At the harmonic transition-state theory on RPBE//rev-vdW-DF2 level, the dissociation of adsorbed H₂O₂ into adsorbed OOH and H on Ir(111) with 1.9 preadsorbed Cp ligands per nm² (surface cell area 1.61 nm²) (remark: the layer has a lower arrangement that the search missed; any barrier to entering the layer is left out) shows a common logarithm of the reaction probability per surface collision from the gas phase at 300 °C, layer blocking not included of -6.4.

According to a collision-limit estimate on ωB97M-V//PBE0-D3(BJ), the gas-phase reaction [Mg(OMe)2]2 → 2 Mg(OMe)2 (remark: not checked against measurements) has a log10 of an upper bound on the high-pressure rate constant in s⁻¹ at 200 °C of -13.1, a log10 of an upper bound on the high-pressure rate constant in s⁻¹ at 300 °C of -7.8 and a log10 of an upper bound on the high-pressure rate constant in s⁻¹ at 400 °C of -4.1.

According to r²SCAN+rVV10, the polar Pca2₁ phase of Hf₀.₅Zr₀.₅O₂ with 6.25 cat.% Si and 6.25 cat.% Ce (fully relaxed, single Hf₁₄Zr₁₄Si₂Ce₂O₆₄ SQS) has an effective coordination number of silicon of 4.3, a mean bond distance of Si to its bonded neighbours of 1.709 Å, an effective coordination number of hafnium of 6.5, a mean bond distance of Hf to its bonded neighbours of 2.122 Å, an effective coordination number of zirconium of 6.5 and a mean bond distance of Zr to its bonded neighbours of 2.137 Å.

At the r²SCAN on r²SCAN+rVV10 geometries level, a C atom (in C2H6N; bonded to 3 H and N; one of 2 alike) of reacted Sn(NMe2)4 (split into C6H18N3Sn (on In) and C2H6N (on P)) on pristine InP (110) facet (adsorbed at an areal density of 0.68/nm²) (remark: other products may be lower) shows an initial-state Bader charge of C (no core hole) of 0.39 e, a Bader charge on C in the core-hole state, including the charge of the hole of -0.78 e and an adsorbate Bader electron gain in the core-hole state (overstates charge transfer) of 0.20.

According to r²SCAN+rVV10//rev-vdW-DF2, RuCl₄ on Cl-precovered (6.2 Cl/nm²) Ru/Si-terminated CsCl-type RuSi(110) (surface cell area 0.97 nm²) (remark: the same calculation in rev-vdW-DF2 missed its lab check on clean surfaces; the surface itself rearranges; the layer rearranges into a higher form than its reference, and a lower one may exist; an adsorbed state may be short-lived; the search may have missed a lower arrangement of the layer; may be bound too weakly, as this method favours another spin) has an adsorption energy E_ads (negative = bound) of -2.21 eV and an E_ads − E_ads(clean surface), positive if weaker of 2.39 eV.

According to HSE06 hybrid DFT, Se on C's site in 4H-SiC (space group P63mc) (4H polytype, charge +1, spin 1/2, on the hexagonal site of C, about Cs symmetry, nucleus: Si with 3 C at 1.84 Å and 1 Se at 2.35 Å, with the most spin) (remark: the isotropic part lacks core polarization) has a ²⁹Si principal hyperfine coupling constant (smallest in magnitude) of -30.4 MHz, a ²⁹Si hyperfine parameter A2 (principal values ordered by magnitude) of -30.4 MHz and a ²⁹Si A-tensor eigenvalue of greatest magnitude of -130 MHz.

At the LC-ωPBE-D3(BJ)/SMD//B3LYP-D4 level, the aqueous cleavage of the Si-F bond of Si(OH)3-F by acid hydrolysis with H3O⁺ (4 further explicit waters, etchant at 1 mol/L, associative path) (remark: this method missed its lab check; probably too high, as the hydronium must stay beside the bond) shows a Gibbs free energy of association of the separated reactants into the reactant complex at 25 °C of 21.2 kJ mol⁻¹, a relative Gibbs energy of TS1 (Si-O formation, 25 °C, separated reactants taken as zero) of 51.3 kJ mol⁻¹, a G_rel of the intermediate (adduct, 25 °C, separated reactants as reference) of 42.3 kJ mol⁻¹, a ΔG_TS2 (Si-F breaking + 3 H transfers, T = 25 °C, relative to the free reactants) of 89.1 kJ mol⁻¹ and a product-complex free energy at 25 °C, referenced to the free reactants of 49.3 kJ mol⁻¹.

At the harmonic transition-state theory on optB88-vdW//rev-vdW-DF2 level, the reaction Zr(CH3O)(MeCp)* → Zr(CH3O)* + (MeCp)* on Al-terminated D023-ZrAl3(110) (remark: the same calculation in rev-vdW-DF2 missed its lab check on barriers; DFT didn't follow the whole path; the saddle is mainly another motion than the bond's breaking) shows a log₁₀ of the forward rate constant kf (s⁻¹) at 200 °C of -5.2, a log₁₀ of the forward rate constant kf (s⁻¹) at 300 °C of -1.7, a log₁₀ of the forward rate constant kf (s⁻¹) at 400 °C of 0.7 and a log10 of the site-normalized backward rate constant in s⁻¹ at unit coverages, 300 °C of 8.2.

According to ωB97M-V//ωB97X-D3(BJ), the gas-phase reaction Si(CH3)3(OCH3) + SiCl(OSiH3)3 → SiCl(CH3)3 + Si(OCH3)(OSiH3)3 (second reactant: a molecular model of a chloride; surface modeled: silica) (remark: not checked against measurements) has a ΔH_rxn at 298 K of -24.4 kJ mol⁻¹, a Gibbs free energy of reaction at 100 °C and 1 bar of -22.7 kJ mol⁻¹, a Gibbs free energy of reaction at 200 °C and 1 bar of -22.4 kJ mol⁻¹, a Gibbs free energy of reaction at 300 °C and 1 bar of -22.2 kJ mol⁻¹ and a Gibbs free energy of reaction at 400 °C and 1 bar of -22.0 kJ mol⁻¹.

According to r2SCAN meta-GGA, an O atom (bonded to 3 Ga; 2.72 Å from the defect) at an O vacancy (charge 0; the missing O was bonded to 4 Ga; nearest metals Ga at 1.9 Å, Ga at 1.9 Å, Ga at 2.4 Å, Ga at 2.8 Å and Ga at 3.1 Å) in amorphous InGaO_x (In/Ga = 1/5) (remark: not checked against measurements; a learned potential made the glass; includes a lasting rearrangement of the glass; with the core hole its sign may differ) has an O 1s binding energy shift in the initial-state approximation, relative to the O mean in the pristine film of 0.35 eV and a ΔEB(O 1s, initial state) with respect to the same site in the defect-free cell of 0.17 eV.

At the HSE06 hybrid DFT level, In on Ge's site next to In on Ge's site in diamond-cubic Ge (space group Fd-3m) (net spin 0 μB at charge 0 and 1 μB at charge -1) (remark: the pair isn't bound at some charges) shows a trap level Et − Ev (0/1−) of 0.29 eV and a trap depth Ec − Et (0/1−) of 0.50 eV.

At the r2SCAN meta-GGA level, an O atom (bonded to 1 In, 2 Ga and 1 Zn; to 1 In, 1 Ga and 1 Zn without the defect; 2.75 Å from the defect) at interstitial H (charge -1; as H on metal; nearest metals In at 1.8 Å, In at 2.2 Å, Ga at 3.0 Å, Zn at 3.6 Å and In at 3.7 Å) in amorphous mixed oxide of indium, gallium and zinc in the atomic proportions 3:2:1 (remark: such values missed their lab check; a learned potential made the glass; usually not the lowest form at this charge; includes a lasting rearrangement of the glass) shows a C_Q(¹⁷O) of 3.33 MHz and an electric field gradient asymmetry parameter of 0.30.

At the HSE06 hybrid DFT level, a Si vacancy with added 2 H near the interface of SiO2 on the polar faces of 4H-SiC (0.7 Å from the SiO₂/4H-SiC(0001) Si-face interface (interface 1), on the 4H-SiC side) (remark: one site in one model; a metastable level; the passivant doesn't stay bonded at the defect; the defect moves or rebonds away from this site; includes a wider rearrangement of the stack; its depth differs with its charge; this method missed its lab check) shows a defect level (+4/+3) above EV of 4H-SiC of 0.61 eV and a defect level (+3/+2) above EV of 4H-SiC of 1.05 eV.

At the DD-PBE0 on HSE06 geometries level, the aluminum-fluorine pair (Al_Ti–F_O) in anatase (titanium dioxide) (charge +1, spin 1/2, about C1 symmetry, nucleus: O with 1 Al at 1.94 Å and 2 Ti at 2.07 to 2.28 Å, with the most spin) (remark: a lower, rearranged state exists) shows a ¹⁷O hyperfine coupling (Axx + Ayy + Azz)/3 of -43.3 MHz, a ¹⁷O dipolar hyperfine coupling T (A∥ = a_iso + 2T) of -126 MHz, an e²qQ/h for ¹⁷O of -14.0 MHz and a net unpaired spin inside the atomic Voronoi polyhedron of 0.854 electrons.

At the rev-vdW-DF2 level, Al(CH3)Cl2 adsorbed on Al/Co-terminated CoAl(110) precovered with 13.2 Al per nm² (0.91 nm² cell) (remark: this method missed its lab check on clean surfaces; a bond is so stretched that an adsorbate may be little more than its pieces) shows an adsorption energy E_ads (negative = bound) of -2.11 eV.

According to HSE06 hybrid DFT, a technetium-for-silicon substitution in low quartz (silica) (charge -1, spin 2, about C2 symmetry, nucleus: O with 2 Si at 1.60 to 1.61 Å, 3.98 Å from the atom with the most spin, mean of 2 alike) has a smallest-magnitude principal value of the ¹⁷O hyperfine tensor of -0.48 MHz, a ¹⁷O principal hyperfine coupling constant (middle by magnitude) of -0.52 MHz, a largest-magnitude principal value of the ¹⁷O hyperfine tensor of -1.18 MHz and a core-polarization contribution to the ¹⁷O isotropic hyperfine coupling constant of 0.06 MHz.